First-principles data

InP in F-43m (in uniaxial strain normal to (100), lateral lattice held) was studied in DFT-r2SCAN, where its In-P bond length (most elongated bond of this type) under a tensile strain of 15% equals 2.691 Å, its In-P bond length (most elongated bond of this type) under a tensile strain of 18% equals 2.720 Å, its In-P bond length (most elongated bond of this type) under a tensile strain of 21% equals 2.748 Å, its In-P bond length (most elongated bond of this type) under a tensile strain of 24% equals 2.777 Å, its In-P bond length (most elongated bond of this type) under a tensile strain of 27% equals 2.807 Å and its In-P bond length (most elongated bond of this type) under a tensile strain of 30% equals 2.836 Å.

An In atom (bonded to 5 O at 2.08 to 2.21 Å) in amorphous indium-gallium oxide (1:2 In:Ga) (no defects, quench #2) was studied in r2SCAN with semicore states (remark: such values missed their lab check, which had only other elements; a learned potential made the glass; the sign means little, as η is near 1), where its ¹¹⁵In nuclear quadrupole coupling constant (C_Q) equals 228 MHz.

N2 surface species on an MoSi2(112) slab (tetragonal, Si-terminated) was studied in detailed balance with unit sticking on r2SCAN+rVV10//rev-vdW-DF2 (remark: the same calculation in rev-vdW-DF2 missed its lab check on binding energies), where its lg(k_des/s⁻¹) at T = 200 °C equals 12.1, its lg(k_des/s⁻¹) at T = 300 °C equals 12.2 and its lg(k_des/s⁻¹) at T = 400 °C equals 12.2.

Within RPBE, a supported Ag_2 cluster on the θ-TaN(0001) surface with a complete NH layer in the next N positions (adsorbed without reacting with the surface) (remark: the same calculation in r2SCAN+rVV10 missed its lab check; an idealized termination) is found to have an energy of the heaped or upright form less the flat-lying form of -0.03 eV.

The reaction O-H* + O-W(NtBu)2(NMe2)* → (O)2W(NtBu)2* + HNMe2 (later ligand exchange; following O-H* + W(NtBu)2(NMe2)2 → O-W(NtBu)2(NMe2)* + HNMe2; the grafted W is bonded to one O of the surface) on amorphous SiO2 with an areal OH density of 4.1 groups/nm² (1.45 nm² simulation cell) was studied in r2SCAN+rVV10 (remark: not checked against measurements; may be largely strain; one patch of a glass that a learned potential made), where its reaction energy ΔEr to the isolated products equals 0.76 eV, its ΔE(ads. products), pre-desorption reaction energy equals -0.01 eV and its E_des of the gaseous product equals 0.77 eV.

ZrO2 (polar orthorhombic Pca2₁) doped with Mg on 3.12% of the cation sublattice and charge-balanced by vacancies on 1.56% of O sites (stress-free, single Zr31MgO63 special quasirandom structure, lowest-barrier path found without constraints for polarization reversal in 32 formula units) was studied in DFT (LDA) (remark: not checked against measurements), where its polarisation switching barrier equals 22.6 meV per formula unit.

Within transition-state theory on r2SCAN+rVV10, the reaction Hf(NMe2)4 → Hf(NMe2)3* + NMe2* (Hf(NMe2)4 = tetrakis(dimethylamido)hafnium) at a full inhibitor layer of 1,3-dimethylimidazol-2-ylidene (bound by IMe → C5H7N2* + ½ H2; 3.8 per nm²) on bare Ru(0001) (1.57 nm² cell, gas at 10 Pa) (remark: not checked against measurements; from a constrained structure, not a true saddle; with estimated vibrations) is found to have a log10 of the first-order pre-exponential factor for reaction of the adsorbed species in s⁻¹ at 250 °C of 8.6 and a log10 k_fwd (k_fwd in s⁻¹, adsorbed reactant) at 250 °C of -59.8.

Within r2SCAN+rVV10 with PBEsol's Born charges and ε∞, Ba-alloyed SrTiO3 perovskite with 3 Ba on the Sr sublattice per 4 formula units (lowest arrangement found, (111) film at +2% biaxial strain, space group Pm, pseudocubic axes a ≤ b ≤ c, single domain at 0 K and fixed strain) (remark: this method missed its lab check; for one orientation of the dopants; the cell is polar, so this may be a frozen ferroelectric's response; omits the quantum motion that keeps real SrTiO3 non-polar) is found to have a ⟨εs⟩ of 42.4, a static relative permittivity along the film normal of 41.9, a static relative permittivity along the a axis of 40.5, a zero-frequency dielectric constant for E ∥ b of 43.4 and an εc(0) of 43.4.

the gas-phase dissociative electron attachment e⁻ + Sn(allyl) → Sn⁻ + allyl was studied in r2SCAN-D4//ωB97X-D3(BJ) (remark: not checked against measurements), where its minimum energy thermochemically required for the reaction at 0 K equals 0.64 eV.

antipolar orthorhombic (Pbca) ZrO2 with Cr on 12.5% of the cation sites and compensating vacancies on 3.12% of the O sites (stress-free, one quasi-random Zr28Cr4O62 cell) was studied in r2SCAN+rVV10, where its V per cation equals 33.03 Å3 and its overall spin moment of the cell obtained from a parallel-spin initial guess equals 12 Bohr magnetons.

a short-circuited thin-film capacitor of (001)-oriented P4mm BaTiO3 contacted by the SrO planes of two SrMoO3(001) electrodes (17 cation planes thick, ending in TiO2, cubic perovskite SrMoO3 strained to fit the film, abrupt single-domain model, planes counted from the interface that the polarization points away from) was studied in r2SCAN+rVV10 (remark: not checked against measurements), where its mean Bader charge per cation in cation plane 7 equals 2.30 e, its mean Bader charge per cation in cation plane 8 equals 1.56 e, its mean Bader charge per cation in cation plane 9 equals 2.30 e, its mean Bader charge per cation in cation plane 10 equals 1.56 e, its mean Bader charge per cation in cation plane 11 equals 2.29 e and its mean Bader charge per cation in cation plane 12 equals 1.56 e.

Within DFT-r2SCAN, an O atom (neighbours Ga at 1.88 Å (which has 3 O), Zn at 2.00 Å (4 O), Zn at 2.07 Å (4 O), In at 2.29 Å (6 O); 2.72 Å from the defect) at an O vacancy (charge +1; the missing O was bonded to 1 In, 1 Ga and 2 Zn; nearest metals Ga at 1.9 Å, Zn at 2.3 Å, In at 2.4 Å, Zn at 2.4 Å and In at 3.6 Å) in glassy InGaZnO4 (remark: a learned potential made the glass; it may ionize in a larger cell; this form is never the stable one in HSE06) is found to have a s-orbital spin population in the atom's PAW sphere of 0.010 electrons and a np↑ − np↓ within the atomic PAW sphere of 0.057 electrons.

An O atom (neighbours Ga at 1.80 Å (which has 4 O), Zn at 1.89 Å (4 O), Zn at 1.93 Å (4 O); 3.23 Å from the defect) at interstitial H (charge -1; as H on metal; nearest metals Ga at 1.6 Å, Ga at 2.1 Å, Ga at 2.9 Å, Zn at 3.1 Å and Zn at 3.2 Å) in amorphous Ga-Zn oxide (Ga:Zn = 2:1) was studied in DFT-r2SCAN (remark: not checked against measurements; a learned potential made the glass; usually not the lowest form at this charge; includes a lasting rearrangement of the glass; without the cell's charged background, about 0.2 eV higher per unit of positive charge; with the core hole its sign may differ), where its O 1s binding energy shift in the initial-state approximation, relative to the O mean in the pristine film equals -0.83 eV and its initial-state O 1s core-level shift (CLS) from the same atom's binding energy in the pristine structure equals -0.32 eV.

An O vacancy (charge -1; spin moment 1 μB; 2.7 Å into the amorphous SiO2 from the interface; nearest its centre are Si at 1.7 Å, Si at 1.7 Å and O at 2.6 Å) in a stack of SiO2 over Si3N4 was studied in PBEsol on HSE06 geometries (remark: atoms' shifts narrowly missed their lab check; one small model of the interface), where its initial-state contribution to the defect-induced O 1s binding-energy shift ΔEB of an individual atom 3.7 Å from the defect center (algebraically higher of 2 distinct shifts at that distance) equals -0.52 eV, its initial-state shift in the 1s binding energy of one oxygen atom caused by the defect centered 3.8 Å away equals -0.89 eV and its initial-state shift in the 2p binding energy of one silicon atom caused by the defect centered 3.8 Å away equals -0.49 eV.

Within HSE06 (partly with r2SCAN force constants) + T-matrix and Boltzmann transport, Cu on B's site in cubic BAs in F-43m (charge -2, no free-carrier scattering, 1e20 defects/cm³) (remark: the same calculation in r2SCAN missed its lab check on dopants that give free carriers) is found to have a thermal conductivity (lattice part, 200 K) of 204 W/m-K, a thermal conductivity (lattice part, 400 K) of 127 W/m-K and a thermal conductivity (lattice part, 600 K) of 101 W/m-K.

F at the Σ13 (431)[-111] symmetric tilt grain boundary in bcc Mo (one segregated atom for every 1.01 nm² of boundary) was studied in DFT-PBEsol (remark: only its sign in r2SCAN was checked against measurements), where its Rice-Wang change in work of separation per solute atom, solute at its most stable site on either fracture surface (negative if embrittling) equals -3.63 eV.